First-principles data

1. monoclinic SbTeSe4 (P2/m, #10): HSE06+D3(BJ) computed bandgap 0.0 eV
2. orthorhombic Ru3NiAl4 (Cmmm, #65), +0.8% [001] uniaxial strain: MACE-MPA-0 (machine-learned potential) strain energy Es 0.763 meV per atom, σ (uniaxial, tension positive) 2.260 GPa
3. InGa5AsSb5 (P3m1), +1.2% uniaxial strain along [0001]: AM05 V/N 29 Å³/atom
4. Ta2Co2SiGe (Pm): RPA@r2SCAN formation energy per atom -0.1 eV/atom